We ran r2SCAN with a full core hole on an O atom (neighbours Zn at 1.96 Å (which has 4 O), In at 2.10 Å (6 O), Zn at 2.14 Å (4 O), In at 2.20 Å (6 O)) in amorphous InGaZnO4 (cooled at 270 K/ps) (defect-free, quenched sample 6, 1 eV broadening, energy scale calibrated to ZnO's measured peak) (remark: not checked against measurements; a learned potential made the glass) and found that its peak cross-section of the O K-edge absorption (1st of 2 peaks) is 0.98 Mb and its peak cross-section of the O K-edge absorption (2nd of 2 peaks) is 1.01 Mb.